DFT results

PBEsol predicts that the band of the N-C stretch of CH3 bonded to N (mixed with the N-C stretch of CH2 bonded to two Mo and N; one mode per cell) at the reacting site after the step NMe2* → MeN=CH2* + H* (earlier: NMe2 is adsorbed alone) on pristine Mo(110) (cell area 1.1 nm²) (remark: such values missed their lab check in r2SCAN+rVV10; the product may have lower forms) has a harmonic wavenumber of 1149 cm-1. PBEsol predicts that the band of the wag of SiH2 bonded to C and Ge (mixed with the rock of CH3 bonded to Si; Si-C stretch of CH3 bonded to Si; one mode per cell) at the reacting site after the step SiH3CH3(g) → SiH2CH3* + H* (at two bonded surface atoms (bare Ge and bare Ge)) on otherwise H-passivated (110) surface of Si (cell area 1.3 nm²) (remark: the product may have lower forms) has a harmonic wavenumber of 639 cm-1. r²SCAN predicts that Al on Ga's site next to interstitial N in wurtzite GaN [P63mc] (charge +1, Cs symmetry, local vibrational mode: the 6th highest of 6, in a phonon gap) (remark: its lab check passed, but had no case like this) has a harmonic wavenumber of 392 cm-1. HSE06 at r2SCAN's lattice predicts that a vacancy of Al next to interstitial H in θ-Al2O3 [C2/m] (charge -2, Cs symmetry, local vibrational mode: the only one, mainly a stretch of O-H) has a harmonic wavenumber (100-site cell, one k-point) of 3821 cm-1. HSE06-D3(BJ) gives the band of the O-H stretch of OH bonded to Si (one mode per cell) at the reacting site after the step O-SiMe3* + SiCl4 → O-SiCl3* + SiMe3Cl (earlier: SiMe3(NMe2) binds at O-H and loses NMe2 as HNMe2) on hydroxylated α-cristobalite SiO<sub>2</sub>(101) (single silanols, 4.9 OH/nm²) (cell area 1.6 nm²) (remark: such values missed their lab check in r2SCAN+rVV10; the product may have lower forms) a harmonic wavenumber of 3895 cm-1. r2SCAN+rVV10 predicts that the band of the antisymmetric deformation of CH3 bonded to three Ru (the lower in wavenumber of 2 such; one mode per cell) at the reacting site after the step AlMe3 → AlMe2* + Me* on Ru(0001), with a quarter layer of O in hcp hollows (2×2) (cell area 1.0 nm²) (remark: such values missed their lab check in r2SCAN+rVV10; the product may have lower forms) has a harmonic wavenumber of 1272 cm-1 and a harmonic wavenumber with D in place of H of 928 cm-1. rev-vdW-DF2 gives the band of the antisymmetric deformation of CH3 bonded to C (6 modes per cell) at the reacting site before the step O-SiH2(NHtBu)* + H2O → O-SiH2(OH)* + tBuNH2 (earlier: SiH2(NHtBu)2 binds at O-H and loses NHtBu as tBuNH2) on amorphous InGaZnO4 with 6.9 OH per nm² (1.2 nm² cell) (remark: such values missed their lab check in r2SCAN+rVV10; one small patch, and a learned potential made the glass) a harmonic wavenumber (intensity-weighted mean) of 1448 cm-1. r2SCAN+rVV10 predicts that the band of the bend of CH bonded to two C and Ru (the 2nd highest in wavenumber of 6 such; one mode per cell) at the reacting site after the step O-H* + RuCp2 → O-Ru(C5H5)* + CpH on hydroxylated monoclinic HfO<sub>2</sub>(-111) slab carrying 2.3 bridging and 2.3 terminal OH groups per square nanometer (cell area 1.3 nm²) (remark: such values missed their lab check in r2SCAN+rVV10; the product may have lower forms) has a harmonic wavenumber of 1263 cm-1 and a harmonic wavenumber with D in place of H of 990 cm-1. r2SCAN+rVV10 gives the band of the skeletal bend at N bonded to two C and Ge (mixed with the motion of the slab's own bonds; skeletal bend at Ge bonded to three Ge and N; the lower in wavenumber of 2 such; one mode per cell) at the reacting site after the step Ge-H* + Hf(NEtMe)4 → Ge-NEtMe* + HfH(NEtMe)3 on H/Ge(100)-(2×1) at 1 ML coverage (one H on each dimerized Ge) (cell area 1.3 nm²) (remark: the product may have lower forms) a harmonic wavenumber of 311 cm-1 and a harmonic wavenumber with D in place of H of 279 cm-1. rev-vdW-DF2 predicts that the band of the bend of NH bonded to two Si (one mode per cell) at the reacting site before the step N-H* + SiMe3(NMe2) → N-SiMe3* + HNMe2 on amorphous Si3N4 with 4.3 NH2 and 4.3 NH per nm² (1.2 nm² cell) (remark: such values missed their lab check in r2SCAN+rVV10; one small patch, and a learned potential made the glass) has a harmonic wavenumber of 959 cm-1. rev-vdW-DF2 gives the band of the symmetric Si-C stretch of CH3 bonded to Si (one mode per cell) at the reacting site after the step SiMe3* → SiMe2* + Me* (earlier: SiMe3(NMe2) dissociates at its bond to NMe2) on pristine Ir(111) (cell area 1.0 nm²) (remark: such values missed their lab check in r2SCAN+rVV10; the product may have lower forms) a harmonic wavenumber of 648 cm-1.